Crystal  Space group  Case  Method  Remark  Result  lab value
Ni₃In  P6₃/mmc  ferromagnetically ordered  DFT (PBEsol)  -  volume 12.5 Å³/atom  -
RbNa2ReO4  I-4  -  HSE06 hybrid DFT  -  formation energy -1.58 eV/atom  -
Y₂WCo₂  Immm  -  DFT (PBEsol)  -  formation energy -0.09 eV/atom  -
ScYO3  R-3  -  DFT (PBEsol)  -  calculated band gap 4.31 eV  ScYO3 (phase not stated): band gap = 5.8 eV (film, co-sputtered on Ge)
manganese ditelluride  C2/m  -  HSE06 hybrid DFT  -  density of states within about 0.4 eV of the Fermi level 0.309 states/eV per atom; spin polarisation near the Fermi level 59.78 %; largest spin moment on one atom 3.901 μB  MnTe2 (cubic, Pa-3): ordered moment = 5 μB (for Mn, 4.2 K)
WCoSi  F-43m  -  DFT-LDA  -  formation energy -0.19 eV/atom  -
WRu₄NiAl₂  R3̄m  -  SevenNet-l3i5 (machine-learned potential)  -  volume 13.7 Å³/atom  -
Cu₂CdGeTe₄  Ama2  -  DFT (PBEsol)  -  formation energy -0.06 eV/atom  -
Nb₂TaV₂Al  C2/m  strained +3% in shear between [001] and [010]  PET-MAD-S 1.6 (machine-learned potential)  -  energy relative to the unstrained cell 3.010 meV/atom; shear stress 1.883 GPa  -
Ba₃BiAs₄  Immm  [001] axis strained uniaxially by +0.75%  SevenNet-l3i5 (machine-learned potential)  -  volume 34.2 Å³/atom  -
In₂CuMnS₄  Pmm2  -  r2SCAN meta-GGA  doubtful: it includes the strain energy of another functional's geometry  energy relative to the I-42m order 3.824 meV/atom  -
ZnSnBr6  R-3  -  BLYP  -  formation energy -0.71 eV/atom  -
Na₂AlNiO₄  P2/m  at 6 GPa  r2SCAN meta-GGA  not the ground state  lattice constant a 4.883 Å; lattice constant b 2.909 Å; lattice constant c 5.389 Å; density 4.431 g/cm³; mean distance to the nearest neighbour 1.972 Å; shortest distance from Ni to its first shell of neighbours 1.887 Å  -
Ta₃Ru  P4/mmm  +0.75% (001) biaxial strain  MACE-MPA-0 (machine-learned potential)  -  energy relative to the unstrained cell 2.617 meV/atom; mean in-plane stress, positive in tension 3.267 GPa  -
Cu₂MnHfS₄  I4̄2m  +1% (010) biaxial strain  HSE06 hybrid DFT  -  magnetic moment 0.00 μB/atom  -
Ca₃Cd₂Ge₄  C2/m  -  WC  -  formation energy -0.53 eV/atom  -
Cu₂ZnO₃  P3̄m1  -  PBEsol+D3  -  density of states within about 0.2 eV of the Fermi level 0.692 states/eV per atom  -
Cu₂CoGaSe₄  Fmm2  magnetic configuration: parallel  AM05  -  magnetic moment 0.32 μB/atom  -
Y2Ag5Si2  P4/mmm  on the lattice of Y2Pd5Si2  SevenNet-l3i5 (machine-learned potential)  -  shear modulus (Hill average) 40.15 GPa; Young's modulus (Hill average) 109.2 GPa; elastic constant C11 169.0 GPa; elastic constant C12 107.3 GPa; elastic constant C13 111.2 GPa; elastic constant C33 176.2 GPa  -
Cu₂Fe₂TeO₆  C2/m  -  DFT (PBEsol)  -  magnetic moment 0.73 μB/atom  -
TiMn₂S₆  C2/m  at 4 GPa  rev-vdW-DF2  -  volume 16.5 Å³/atom  -
MnInAl2  I4/mmm  -  DFT-LDA  -  elastic constant C12 118.9 GPa; elastic constant C13 58.82 GPa; elastic constant C33 200.3 GPa; elastic constant C44 37.87 GPa; largest spin moment on one atom 1.917 μB; magnetocrystalline anisotropy (positive for an easy axis) 0.091 meV/atom  -
rutile tin dioxide  P4₂/mnm  [110] axis strained uniaxially by +0.8%  HISS  -  calculated band gap 4.34 eV  SnO2 (P42/mnm): band gap = 3.5 eV (n-type electrode)
Ag2Cu3In5  P3m1  on the lattice of Ni2Cu3In5  DFT (PBEsol)  -  calculated band gap 0.00 eV  -
tetragonal perovskite strontium stannate  -  +3% (001) biaxial strain  N12  -  energy relative to the unstrained cell 18.27 meV/atom; mean in-plane stress, positive in tension 7.495 GPa  -
C₇H₄F₂Se  P2₁/m  at 0.5 GPa  rVV10  -  volume 12.8 Å³/atom  -
MnPdSeS₃  Cm  [010] axis strained uniaxially by -0.8%  M06-SX  -  largest spin moment on one atom 3.726 μB  -
YI3  P63/m  -  HISS  -  calculated band gap 3.62 eV  -
Ir₅Cu  P4/mmm  -  PBEsol+DMFT  -  largest lasting moment of a d shell in the paramagnet 0.010 μB; largest instantaneous moment of a d shell 0.402 μB; mass enhancement of the quasiparticles 1.001  -
ordered As₂S₁.₅Te₁.₅  Cm  -  rev-vdW-DF2  -  calculated band gap 0.37 eV  -
KHgCl₃  Pm3̄m  -  r2SCAN meta-GGA  -  lattice constant a 5.269 Å; density 3.929 g/cm³; mean distance to the nearest neighbour 2.852 Å  -
PNO₂F₆  C2/m  +1% (001) biaxial strain  HSE06+D3  -  volume 12.3 Å³/atom  -